Relaxed structures from a DFT study of F on Se's site at the I2 stacking fault on (0001) in CdSe (P63mc)

They can include metastable forms and reference structures, such as a clean host or a free molecule. Learned potentials proposed many of the starting structures, and made any amorphous part.

A guest at one site (Cd96FSe95, charge +1), relaxed in r2SCAN:
192
Lattice="13.0197 -7.5169 0 0 15.0338 0 -2.1699 -1.2528 28.3137" pbc="T T T"
Cd 10.874 -3.719 0.004
Cd 4.361 -0.04 0.004
Cd 8.68 0.001 0.014
Cd 2.146 3.798 0.004
Cd 10.804 3.761 0.004
Cd 4.34 7.518 0.014
Cd 8.659 7.477 0.004
Cd 2.215 11.278 0.004
Se 6.535 -3.772 2.654
Se 10.918 -3.85 2.66
Se 4.226 -0.012 2.66
Se 8.679 0.001 2.674
Se 2.102 3.667 2.66
Se 6.484 3.744 2.653
Se 10.895 3.864 2.66
Se 0 7.547 2.654
Se 4.34 7.518 2.674
Se 8.793 7.504 2.66
Se 2.124 11.381 2.66
F 0 0.001 3.25
Cd 4.371 -2.523 3.547
Cd 8.733 -2.539 3.523
Cd 6.454 1.224 3.523
Cd 10.852 1.316 3.523
Cd 0 5.048 3.547
Cd 4.287 4.978 3.523
Cd 8.648 4.994 3.547
Cd 6.565 8.741 3.523
Cd 2.167 8.833 3.523
Cd 10.976 -6.337 3.601
Cd 2.043 1.18 3.601
Cd 0 12.675 3.601
Se 10.882 -6.282 6.222
Se 4.352 -2.512 6.195
Se 8.693 -2.511 6.177
Se 2.138 1.235 6.222
Se 6.498 1.245 6.177
Se 10.848 1.268 6.177
Se 0 5.026 6.195
Se 4.327 5.006 6.177
Se 8.668 5.005 6.195
Se 2.171 8.785 6.177
Se 6.522 8.762 6.177
Se -0.001 12.566 6.222
Cd 6.526 -3.768 7.074
Cd 10.857 -3.751 7.082
Cd 4.342 -0.008 7.082
Cd 8.68 0.001 7.059
Cd 6.493 3.75 7.074
Cd 2.163 3.766 7.082
Cd 10.84 3.762 7.082
Cd 0 7.537 7.074
Cd 4.34 7.518 7.059
Cd 8.678 7.508 7.082
Cd 2.179 11.279 7.081
Cd 0 0.001 7.19
Se 6.51 -3.758 9.726
Se 10.849 -3.761 9.732
Se 4.339 0.003 9.732
Se 8.68 0 9.715
Se 2.171 3.757 9.732
Se 6.509 3.759 9.726
Se 10.851 3.761 9.733
Se -0.001 7.519 9.726
Se 4.339 7.519 9.715
Se 8.682 7.519 9.733
Se 2.167 11.278 9.732
Se -0.001 0.001 9.814
Cd 10.833 -6.254 10.644
Cd 4.34 -2.505 10.612
Cd 8.678 -2.502 10.609
Cd 2.186 1.263 10.642
Cd 6.515 1.254 10.609
Cd 10.847 1.251 10.609
Cd 0 5.013 10.612
Cd 4.342 5.017 10.609
Cd 8.678 5.011 10.614
Cd 2.171 8.768 10.609
Cd 6.506 8.77 10.609
Cd 0 12.51 10.644
Se 10.844 -6.26 13.293
Se 4.338 -2.503 13.266
Se 8.678 -2.506 13.264
Se 2.175 1.257 13.291
Se 6.515 1.256 13.264
Se 10.849 1.252 13.264
Se 0 5.01 13.266
Se 4.344 5.016 13.264
Se 8.68 5.012 13.269
Se 2.168 8.77 13.264
Se 6.508 8.771 13.264
Se -0.001 12.523 13.293
Cd 6.509 -1.25 14.142
Cd 10.848 -1.254 14.142
Cd 4.35 2.513 14.15
Cd 2.171 6.264 14.142
Cd 4.337 10.024 14.142
Cd 8.67 -5.007 14.159
Cd 2.172 -1.253 14.16
Cd 0 2.509 14.16
Cd 8.683 2.507 14.151
Cd 6.512 6.268 14.151
Cd 10.846 6.263 14.159
Cd -0.002 10.013 14.159
Se 8.676 -5.012 16.817
Se 2.167 -1.251 16.819
Se 6.509 -1.251 16.801
Se 10.849 -1.253 16.801
Se 0 2.504 16.819
Se 4.343 2.509 16.807
Se 8.684 2.508 16.811
Se 2.17 6.264 16.801
Se 6.513 6.268 16.811
Se 10.848 6.264 16.818
Se -0.004 10.021 16.817
Se 4.339 10.023 16.801
Cd 6.504 -3.754 17.682
Cd 10.847 -3.755 17.683
Cd -0.004 -0.001 17.7
Cd 4.343 0.003 17.682
Cd 8.679 -0.001 17.679
Cd 2.173 3.761 17.682
Cd 6.512 3.76 17.683
Cd 10.85 3.762 17.7
Cd 0 7.511 17.682
Cd 4.338 7.518 17.679
Cd 8.682 7.517 17.7
Cd 2.171 11.273 17.683
Se 6.505 -3.754 20.346
Se 10.849 -3.751 20.347
Se 4.345 0.003 20.346
Se 8.679 -0.004 20.343
Se 2.174 3.762 20.346
Se 6.506 3.757 20.347
Se 0.001 7.511 20.346
Se 4.335 7.52 20.343
Se 2.175 11.273 20.347
Se -0.007 -0.003 20.369
Se 10.85 3.766 20.368
Se 8.686 7.514 20.368
Cd 8.676 -5.003 21.205
Cd 2.178 -1.254 21.205
Cd 6.51 -1.251 21.223
Cd 10.849 -1.248 21.224
Cd 0.002 2.514 21.205
Cd 4.337 2.505 21.223
Cd 8.675 2.5 21.206
Cd 2.171 6.265 21.223
Cd 6.502 6.264 21.206
Cd 0.005 10.017 21.205
Cd 4.343 10.02 21.224
Cd 10.849 6.265 21.262
Se 8.678 -4.99 23.875
Se 2.188 -1.262 23.875
Se 6.51 -1.252 23.891
Se 10.849 -1.239 23.892
Se 0.001 2.527 23.875
Se 4.328 2.5 23.891
Se 8.662 2.495 23.875
Se 2.17 6.265 23.891
Se 6.491 6.256 23.875
Se 0.017 10.012 23.875
Se 4.351 10.016 23.892
Se 10.85 6.265 23.956
Cd 10.849 -3.745 24.745
Cd 0.048 0.029 24.712
Cd 10.85 3.704 24.713
Cd 6.499 3.753 24.746
Cd 8.632 7.545 24.713
Cd 2.18 11.27 24.746
Cd 6.509 -3.751 24.769
Cd 4.345 -0.002 24.769
Cd 8.674 -0.003 24.77
Cd 2.17 3.765 24.769
Cd 0.005 7.514 24.769
Cd 4.334 7.515 24.77
Se 6.524 -3.756 27.438
Se 10.85 -3.729 27.414
Se 0.057 0.034 27.41
Se 4.335 -0.012 27.438
Se 8.671 0.012 27.439
Se 6.484 3.745 27.415
Se 10.85 3.693 27.41
Se 2.156 3.761 27.438
Se 0.009 7.529 27.438
Se 4.345 7.505 27.439
Se 8.623 7.551 27.41
Se 2.195 11.262 27.415
Cd 10.85 6.265 27.592
Cd 4.364 -5.024 28.309
Cd 4.316 2.493 28.309
Cd -2.17 6.292 28.309

A guest at one site (Cd96FSe95, charge +1), relaxed in r2SCAN:
192
Lattice="13.0197 -7.5169 0 0 15.0338 0 -2.1699 -1.2528 28.3137" pbc="T T T"
Cd 12.897 7.447 0.12
F 12.516 7.227 2.462
Se 4.397 -0.033 2.641
Se 2.169 3.825 2.641
Se 10.8 3.775 2.624
Se 8.668 7.467 2.623
Se 10.929 -3.854 2.654
Se 6.529 -3.746 2.653
Se 8.742 -0.044 2.652
Se 6.462 3.732 2.659
Se 0.02 7.529 2.653
Se 4.332 7.594 2.652
Se 2.126 11.393 2.654
Cd 10.872 -6.393 3.426
Cd -0.101 12.613 3.426
Cd 8.742 -2.565 3.535
Cd 6.595 1.217 3.538
Cd 10.88 1.269 3.539
Cd 8.618 4.977 3.547
Cd 4.351 5.104 3.538
Cd 6.538 8.789 3.539
Cd 2.149 8.855 3.535
Cd 4.361 -2.532 3.586
Cd -0.013 5.044 3.586
Cd 2.699 1.559 3.751
Se 10.914 -6.283 6.082
Se 0.015 12.594 6.082
Se 4.368 -2.492 6.222
Se 8.715 -2.503 6.187
Se 6.541 1.264 6.192
Se 10.877 1.279 6.19
Se 0.025 5.03 6.222
Se 4.364 5.034 6.192
Se 8.693 5.02 6.191
Se 2.189 8.8 6.187
Se 6.546 8.781 6.19
Se 2.203 1.273 6.266
Cd 10.889 3.795 7.047
Cd 8.73 7.534 7.047
Cd 6.547 -3.754 7.091
Cd 10.876 -3.781 7.051
Cd -0.006 -0.003 7.114
Cd 4.401 0.004 7.129
Cd 8.716 0.008 7.082
Cd 2.203 3.811 7.129
Cd 6.529 3.77 7.095
Cd 0.022 7.549 7.091
Cd 4.365 7.546 7.082
Cd 2.163 11.31 7.051
Se 10.87 -3.763 9.708
Se 6.531 -3.747 9.74
Se 0.028 0.017 9.744
Se 8.706 0.01 9.734
Se 6.53 3.771 9.744
Se 10.881 3.78 9.704
Se 0.02 7.531 9.74
Se 4.361 7.536 9.734
Se 8.713 7.535 9.704
Se 2.175 11.296 9.708
Se 4.369 0.011 9.767
Se 2.193 3.78 9.767
Cd 10.867 -6.252 10.632
Cd 4.351 -2.508 10.621
Cd 8.709 -2.499 10.615
Cd 2.2 1.271 10.639
Cd 6.546 1.267 10.637
Cd 10.872 1.278 10.613
Cd 0.002 5.023 10.621
Cd 4.369 5.037 10.637
Cd 8.711 5.03 10.6
Cd 2.19 8.793 10.615
Cd 6.542 8.777 10.613
Cd 0.018 12.538 10.631
Se 10.863 -6.257 13.279
Se 4.35 -2.504 13.275
Se 8.695 -2.498 13.27
Se 2.182 1.261 13.288
Se 6.525 1.262 13.288
Se 10.863 1.266 13.269
Se 0.006 5.021 13.275
Se 4.355 5.021 13.288
Se 8.696 5.022 13.257
Se 2.184 8.78 13.27
Se 6.527 8.776 13.269
Se 0.012 12.537 13.279
Cd 8.691 -5.001 14.16
Cd 6.522 -1.25 14.157
Cd 2.185 -1.249 14.164
Cd 10.858 -1.239 14.162
Cd 0.01 2.518 14.165
Cd 4.354 2.515 14.17
Cd 8.697 2.521 14.159
Cd 2.178 6.274 14.157
Cd 6.531 6.272 14.159
Cd 10.859 6.27 14.161
Cd 0.014 10.029 14.16
Cd 4.356 10.024 14.162
Se 8.686 -5.008 16.818
Se 2.171 -1.252 16.821
Se 6.512 -1.251 16.816
Se 10.852 -1.251 16.82
Se 0.001 2.507 16.821
Se 4.344 2.509 16.828
Se 8.686 2.513 16.817
Se 2.172 6.266 16.816
Se 6.518 6.267 16.817
Se 10.854 6.267 16.818
Se 0.005 10.028 16.818
Se 4.342 10.025 16.82
Cd 6.515 -3.758 17.697
Cd 10.854 -3.757 17.709
Cd 0.003 0.002 17.704
Cd 4.341 -0.001 17.702
Cd 8.681 0.005 17.695
Cd 2.169 3.761 17.702
Cd 6.516 3.763 17.703
Cd 10.855 3.763 17.702
Cd 0.003 7.522 17.697
Cd 4.345 7.516 17.695
Cd 8.686 7.521 17.702
Cd 2.173 11.279 17.709
Se 6.513 -3.765 20.361
Se 10.85 -3.767 20.374
Se -0.009 -0.004 20.369
Se 4.325 -0.01 20.366
Se 8.674 0.002 20.359
Se 2.153 3.751 20.366
Se 6.509 3.759 20.367
Se 10.847 3.762 20.366
Se -0.005 7.524 20.361
Se 4.338 7.512 20.359
Se 8.681 7.514 20.366
Se 2.162 11.281 20.374
Cd 8.678 -5.019 21.247
Cd 6.503 -1.256 21.223
Cd 10.846 -1.254 21.222
Cd 4.332 2.502 21.217
Cd 8.681 2.506 21.241
Cd 2.163 6.261 21.223
Cd 6.51 6.266 21.24
Cd -0.008 10.026 21.247
Cd 4.336 10.021 21.222
Cd 2.153 -1.25 21.265
Cd -0.006 2.491 21.265
Cd 10.846 6.263 21.252
Se 8.673 -5.033 23.918
Se 6.494 -1.262 23.89
Se 10.842 -1.259 23.89
Se 2.129 -1.242 23.939
Se -0.011 2.466 23.939
Se 4.322 2.496 23.884
Se 8.681 2.504 23.91
Se 2.153 6.256 23.89
Se 6.508 6.267 23.91
Se 10.833 6.255 23.927
Se -0.023 10.029 23.918
Se 4.33 10.021 23.89
Cd 8.666 -0.011 24.748
Cd 6.491 3.748 24.738
Cd 4.322 7.513 24.747
Cd 6.502 -3.767 24.76
Cd 10.842 -3.76 24.759
Cd 4.329 -0.006 24.759
Cd 2.159 3.753 24.759
Cd 10.834 3.764 24.817
Cd -0.012 7.516 24.759
Cd 8.675 7.502 24.817
Cd 2.164 11.271 24.759
Cd -0.046 -0.025 24.871
Se 6.503 -3.771 27.43
Se 10.847 -3.755 27.431
Se 4.325 -0.006 27.431
Se 8.661 -0.027 27.416
Se 2.156 3.75 27.431
Se 6.478 3.741 27.406
Se -0.015 7.519 27.43
Se 4.307 7.516 27.416
Se 2.171 11.273 27.431
Se 10.827 3.74 27.508
Se 8.652 7.508 27.508
Se -0.107 -0.061 27.574
Cd 8.679 -4.987 28.306
Cd 2.156 -1.254 28.274
Cd 6.492 -1.268 28.302
Cd 10.838 -1.249 28.304
Cd -0.009 2.496 28.274
Cd 4.322 2.496 28.309
Cd 8.625 2.467 28.274
Cd 6.448 6.237 28.274
Cd 2.147 6.258 28.302
Cd 0.019 10.011 28.306
Cd 4.336 10.013 28.304

A guest at one site (Cd96FSe95, charge +1), relaxed in r2SCAN:
192
Lattice="13.0197 -7.5169 0 0 15.0338 0 -2.1699 -1.2528 28.3137" pbc="T T T"
Cd 0.129 -0.074 0.12
F 0.507 -0.292 2.462
Se 10.856 -3.694 2.641
Se 4.358 -0.054 2.623
Se 8.629 7.481 2.641
Se 2.226 11.288 2.623
Se 6.563 -3.788 2.66
Se 8.693 0.074 2.652
Se 2.097 3.659 2.655
Se 6.498 3.768 2.653
Se 10.9 3.873 2.655
Se -0.013 7.524 2.653
Se 4.284 7.47 2.653
Cd 2.153 1.119 3.426
Cd 0.108 12.611 3.426
Cd 4.407 -2.543 3.549
Cd 8.675 -2.416 3.538
Cd 6.487 1.269 3.54
Cd 10.878 1.334 3.534
Cd 4.285 4.948 3.535
Cd 6.431 8.731 3.537
Cd 2.145 8.782 3.54
Cd 0.019 5.039 3.587
Cd 8.666 4.982 3.587
Cd 10.326 -5.96 3.749
Se 2.112 1.231 6.082
Se -0.009 12.591 6.082
Se 4.332 -2.5 6.192
Se 8.662 -2.487 6.192
Se 6.48 1.26 6.19
Se 10.837 1.279 6.187
Se -0.018 5.027 6.223
Se 4.311 5.01 6.187
Se 8.658 5.021 6.223
Se 2.149 8.793 6.19
Se 6.485 8.777 6.192
Se 10.823 -6.247 6.265
Cd 4.295 0.014 7.049
Cd 2.137 11.309 7.048
Cd 6.498 -3.75 7.095
Cd 10.823 -3.71 7.129
Cd 0.012 -0.006 7.114
Cd 8.661 0.025 7.082
Cd 2.15 3.733 7.052
Cd 6.478 3.759 7.091
Cd 10.863 3.79 7.051
Cd -0.015 7.545 7.092
Cd 4.31 7.522 7.082
Cd 8.625 7.517 7.128
Se 6.496 -3.749 9.744
Se -0.02 0.013 9.744
Se 4.312 0.014 9.705
Se 8.665 0.016 9.734
Se 2.156 3.75 9.708
Se 6.495 3.766 9.74
Se 10.851 3.775 9.708
Se -0.014 7.527 9.741
Se 4.32 7.523 9.734
Se 2.145 11.294 9.704
Se 10.833 -3.741 9.767
Se 8.657 7.525 9.767
Cd 10.827 -6.25 10.637
Cd 4.316 -2.491 10.602
Cd 8.657 -2.483 10.637
Cd 2.16 1.261 10.635
Cd 6.484 1.257 10.613
Cd 10.837 1.272 10.616
Cd 0.004 5.02 10.621
Cd 4.317 5.014 10.615
Cd 8.676 5.005 10.619
Cd 2.155 8.792 10.613
Cd 6.479 8.78 10.637
Cd -0.011 12.535 10.632
Se 10.845 -6.26 13.286
Se 4.33 -2.5 13.26
Se 8.672 -2.499 13.287
Se 2.164 1.258 13.283
Se 6.498 1.253 13.268
Se 10.842 1.259 13.271
Se 0.001 5.018 13.275
Se 4.331 5.015 13.269
Se 8.676 5.009 13.272
Se 2.164 8.781 13.269
Se 6.499 8.775 13.287
Se -0.007 12.534 13.28
Cd 8.673 -5.007 14.165
Cd 2.167 -1.25 14.162
Cd 6.496 -1.25 14.162
Cd 10.848 -1.247 14.159
Cd -0.006 2.515 14.166
Cd 4.337 2.513 14.164
Cd 8.668 2.504 14.159
Cd 2.168 6.277 14.16
Cd 6.504 6.263 14.154
Cd 10.84 6.265 14.165
Cd -0.008 10.025 14.159
Cd 4.33 10.034 14.165
Se 8.683 -5.014 16.822
Se 2.17 -1.253 16.819
Se 6.509 -1.255 16.819
Se 10.853 -1.256 16.819
Se 0 2.506 16.823
Se 4.345 2.508 16.822
Se 8.679 2.506 16.817
Se 2.175 6.267 16.818
Se 6.515 6.262 16.814
Se 10.85 6.263 16.821
Se 0 10.023 16.817
Se 4.34 10.025 16.823
Cd 6.515 -3.761 17.703
Cd 10.85 -3.761 17.71
Cd 0 -0.001 17.701
Cd 4.34 0 17.699
Cd 8.682 0 17.695
Cd 2.171 3.759 17.697
Cd 6.515 3.761 17.71
Cd 10.849 3.756 17.7
Cd 0.002 7.517 17.698
Cd 4.349 7.515 17.699
Cd 8.681 7.515 17.704
Cd 2.168 11.276 17.704
Se 6.532 -3.769 20.367
Se 10.854 -3.771 20.375
Se 0.005 -0.007 20.366
Se 4.347 -0.007 20.363
Se 8.69 0.003 20.359
Se 2.173 3.75 20.361
Se 6.524 3.762 20.375
Se 10.858 3.758 20.365
Se 0.011 7.515 20.361
Se 4.362 7.504 20.364
Se 8.694 7.509 20.369
Se 2.176 11.272 20.368
Cd 2.175 -1.254 21.242
Cd 6.523 -1.259 21.223
Cd 10.858 -1.258 21.223
Cd 0.008 2.495 21.246
Cd 4.35 2.503 21.223
Cd 8.694 2.504 21.247
Cd 2.183 6.258 21.222
Cd 0.004 10.019 21.241
Cd 4.353 10.015 21.218
Cd 8.691 -5.03 21.265
Cd 6.532 6.265 21.266
Cd 10.86 6.258 21.25
Se 8.697 -5.054 23.939
Se 2.177 -1.253 23.911
Se 6.533 -1.264 23.89
Se 10.863 -1.263 23.89
Se 0.013 2.48 23.917
Se 4.356 2.501 23.89
Se 8.709 2.509 23.918
Se 2.192 6.251 23.89
Se 6.556 6.272 23.939
Se 10.871 6.252 23.927
Se 0.004 10.018 23.911
Se 4.363 10.009 23.885
Cd 4.363 -0.007 24.748
Cd 0.019 7.502 24.748
Cd 2.195 11.262 24.738
Cd 6.527 -3.767 24.76
Cd 10.863 -3.765 24.759
Cd 0.009 -0.019 24.817
Cd 8.697 -0.004 24.761
Cd 2.183 3.747 24.76
Cd 6.523 3.75 24.759
Cd 10.871 3.761 24.817
Cd 4.356 7.508 24.761
Cd 8.73 7.488 24.872
Se 6.529 -3.771 27.432
Se 10.858 -3.759 27.43
Se 4.379 -0.005 27.416
Se 8.701 -0.002 27.43
Se 2.183 3.742 27.43
Se 6.515 3.752 27.431
Se 0.024 7.487 27.416
Se 4.361 7.507 27.432
Se 2.207 11.254 27.406
Se 0.034 -0.012 27.508
Se 10.877 3.736 27.508
Se 8.793 7.452 27.575
Cd 4.363 -5.024 28.311
Cd 8.695 -5.025 28.273
Cd 2.237 -1.283 28.274
Cd 6.538 -1.263 28.303
Cd 0.007 2.528 28.307
Cd 4.35 2.492 28.304
Cd 8.665 2.49 28.307
Cd 2.193 6.245 28.303
Cd -2.152 6.264 28.304
Cd 6.53 6.259 28.274
Cd 0.061 9.981 28.274

A guest at one site (Cd96FSe95, charge +1), relaxed in r2SCAN:
192
Lattice="13.0197 -7.5169 0 0 15.0338 0 -2.1699 -1.2528 28.3137" pbc="T T T"
Cd 10.818 -3.74 0.008
Cd 6.54 3.776 0.008
Cd 2.169 11.239 0.007
Cd 0.125 0.073 0.062
Cd 4.211 0.074 0.061
Cd 2.169 3.612 0.061
Se 6.496 -3.752 2.638
Se 8.667 0.009 2.638
Se 10.863 3.765 2.638
Se -0.002 7.502 2.638
Se 4.341 7.502 2.638
Se 8.692 7.526 2.638
Se 10.836 -3.751 2.655
Se 0.031 0.018 2.683
Se 4.308 0.019 2.682
Se 2.17 3.722 2.682
Se 6.522 3.766 2.655
Se 2.169 11.261 2.655
Cd 10.847 -6.254 3.543
Cd 4.332 -2.512 3.542
Cd 8.662 -2.495 3.536
Cd 6.511 1.263 3.542
Cd 10.85 1.253 3.519
Cd -0.01 5.008 3.542
Cd 4.349 5.008 3.542
Cd 8.697 5.022 3.535
Cd 2.169 8.75 3.536
Cd 6.51 8.77 3.519
Cd 0.007 12.522 3.543
Cd 2.17 1.253 3.649
Se 10.853 -6.264 6.193
Se 4.339 -2.503 6.192
Se 8.678 -2.505 6.187
Se 6.507 1.253 6.192
Se 10.851 1.254 6.175
Se 0.002 5.009 6.192
Se 4.338 5.009 6.193
Se 8.683 5.013 6.187
Se 2.169 8.768 6.187
Se 6.511 8.771 6.175
Se 0.001 12.531 6.193
Se 2.17 1.253 6.273
Cd 6.509 -3.761 7.072
Cd 10.848 -3.757 7.077
Cd -0.016 -0.009 7.108
Cd 4.356 -0.009 7.106
Cd 8.683 0.003 7.069
Cd 2.17 3.777 7.106
Cd 6.513 3.761 7.076
Cd 10.85 3.756 7.073
Cd -0.003 7.518 7.072
Cd 4.344 7.52 7.069
Cd 8.677 7.519 7.073
Cd 2.17 11.274 7.077
Se 6.507 -3.757 9.728
Se 10.849 -3.759 9.733
Se 8.682 0.002 9.725
Se 6.515 3.762 9.732
Se 10.852 3.759 9.729
Se -0.001 7.514 9.729
Se 4.342 7.518 9.725
Se 8.681 7.519 9.729
Se 2.169 11.276 9.733
Se -0.004 -0.002 9.758
Se 4.344 -0.002 9.756
Se 2.17 3.763 9.756
Cd 10.844 -6.261 10.621
Cd 4.339 -2.511 10.621
Cd 8.678 -2.504 10.603
Cd 2.17 1.253 10.62
Cd 6.518 1.257 10.612
Cd 10.851 1.253 10.605
Cd -0.006 5.014 10.621
Cd 4.347 5.017 10.612
Cd 8.685 5.015 10.611
Cd 2.17 8.768 10.603
Cd 6.51 8.771 10.605
Cd 0 12.522 10.621
Se 10.848 -6.262 13.28
Se 4.335 -2.505 13.279
Se 8.679 -2.504 13.262
Se 2.17 1.253 13.281
Se 6.513 1.255 13.269
Se 10.85 1.254 13.264
Se -0.002 5.007 13.279
Se 4.343 5.014 13.269
Se 8.687 5.016 13.272
Se 2.171 8.769 13.262
Se 6.51 8.77 13.264
Se 0.001 12.526 13.28
Cd 8.675 -5.006 14.141
Cd 6.511 -1.252 14.139
Cd 10.847 -1.25 14.14
Cd 4.344 2.508 14.142
Cd 8.682 2.508 14.14
Cd 2.171 6.266 14.139
Cd 6.513 6.265 14.14
Cd 0.002 10.016 14.141
Cd 4.341 10.019 14.14
Cd 2.166 -1.25 14.158
Cd 0 2.502 14.158
Cd 10.855 6.267 14.157
Se 8.674 -5.007 16.804
Se 6.514 -1.253 16.802
Se 2.164 -1.249 16.826
Se 10.848 -1.248 16.803
Se 0 2.499 16.826
Se 4.347 2.51 16.805
Se 8.679 2.504 16.803
Se 2.172 6.268 16.802
Se 6.508 6.264 16.803
Se 10.857 6.268 16.824
Se 0.001 10.015 16.804
Se 4.343 10.019 16.803
Cd 6.505 -3.755 17.683
Cd 10.844 -3.752 17.666
Cd 0.001 0.001 17.722
Cd 4.348 0.003 17.666
Cd 8.68 0.001 17.683
Cd 2.176 3.764 17.666
Cd 6.516 3.762 17.682
Cd 10.85 3.752 17.666
Cd 0 7.511 17.683
Cd 4.341 7.516 17.683
Cd 8.674 7.52 17.666
Cd 2.172 11.268 17.666
Se 10.833 -3.747 20.335
Se 4.359 0.01 20.335
Se 10.85 3.739 20.336
Se 2.188 3.77 20.335
Se 8.663 7.527 20.336
Se 2.171 11.255 20.335
Se 6.498 -3.751 20.351
Se 0.001 0 20.415
Se 8.68 0.001 20.351
Se 6.522 3.766 20.351
Se 0 7.503 20.351
Se 4.34 7.517 20.351
Cd 8.669 -5.004 21.206
Cd 2.218 -1.28 21.173
Cd 6.516 -1.25 21.229
Cd 10.845 -1.249 21.229
Cd 4.352 2.512 21.205
Cd 8.68 2.5 21.229
Cd 0 2.561 21.174
Cd 10.803 6.237 21.175
Cd 2.176 6.268 21.229
Cd 6.505 6.267 21.229
Cd 0.001 10.01 21.206
Cd 4.341 10.016 21.229
Se 8.654 -4.996 23.874
Se 2.228 -1.286 23.87
Se 10.841 -1.263 23.898
Se 6.505 -1.24 23.898
Se 4.366 2.52 23.874
Se 8.694 2.504 23.898
Se 0 2.572 23.871
Se 10.794 6.232 23.871
Se 2.179 6.253 23.898
Se 6.515 6.277 23.898
Se 0 9.993 23.874
Se 4.326 10.02 23.898
Cd 0.001 0 24.057
Cd 10.804 -3.76 24.778
Cd 6.486 -3.744 24.769
Cd 4.362 0.041 24.778
Cd 8.68 0 24.788
Cd 10.874 3.72 24.778
Cd 2.216 3.757 24.778
Cd 6.534 3.772 24.769
Cd 0 7.489 24.769
Cd 4.34 7.517 24.788
Cd 8.659 7.558 24.778
Cd 2.146 11.236 24.778
Se 8.793 -7.503 27.434
Se 10.894 -3.863 27.434
Se 6.483 -3.743 27.427
Se 4.225 0.013 27.434
Se 8.679 0 27.448
Se 2.124 3.653 27.434
Se 6.535 3.773 27.427
Se -0.001 7.488 27.427
Se 4.339 7.517 27.448
Se -2.102 11.367 27.434
Se 2.101 11.367 27.434
F -0.001 0 28.023
Cd 4.286 -4.977 28.298
Cd 6.453 -1.224 28.298
Cd 8.732 2.54 28.298
Cd -2.168 6.202 28.298
Cd 2.166 6.201 28.298
Cd 6.565 6.293 28.298
